Calculated properties

Crystal, System, Method, Remark, Result
isolated neutral Ge–Au diatomic system, "lowest-lying state found, taken as positive with the positive pole at Au", scalar-relativistic r²SCAN, -, dipole moment (0.35 Å apart) -1.63 D; dipole moment (0.4 Å apart) -1.90 D; dipole moment (0.45 Å apart) -3.70 D; dipole moment (0.5 Å apart) -4.63 D; dipole moment (0.6 Å apart) -3.42 D; dipole moment (0.7 Å apart) -2.71 D
gaseous TaCl2, -, PBE0-D3(BJ), a ground state's spin is unsure, dipole moment 0.00 D; HOMO energy -6.08 eV; theoretical HOMO-LUMO gap 3.35 eV; zero-point energy 4.9 kJ/mol; standard entropy at 298 K 306 J/(mol K); harmonic wavenumber of the strongest infrared band 392 cm-1